Simulation summary

K2Pd2PtTe4 in C2/m | GGA-PBEsol (remark: doubtful: the cell and its end members may not have kept one structure) | E_mix (ref. K2Pt3Te4 and K2Pd3Te4, both Fmmm) -0.902 meV/atom